{"formula": "NaBC₇", "sg": "P1, #1", "xc": "r2SCAN", "formation energy from the elements [eV atom⁻¹]": -0.08}